Zr2HfO6 (P-3m1) / DFT (PBE) / ΔHf: -3.4 eV per atom
MoGeSi (I4mm) / SevenNet-0 (machine-learned potential) / ΔHf: -0.4 eV per atom
calcium cadmium tin hydride (Ca₂CdSnH₈) (P4mm, #99) / optB88-vdW / ΔHf: -0.1 eV per atom
GeZn4O5 (R3m) / DFT (PBE) / ΔHf: -1.3 eV per atom
yttrium chromium silicide (YCr₉Si₂) (I4₁/amd, #141) / DFT (PBE) / ΔHf: 0.0 eV per atom
titanium chromium aluminum carbide (TiCrAlC) (P6̄m2, #187), P3m1 atomic arrangement with 0% mixed pairs / DFT (PBE) (remark: doubtful: it includes the strain energy of another functional's geometry) / ΔHf: -0.4 eV per atom
ScInN2 (Amm2) / DFT (PBE) / ΔHf: -0.8 eV per atom
MgSc2HfO6 (Imm2) / SevenNet-l3i5+D3(BJ) (machine-learned potential) / ΔHf: -3.3 eV per atom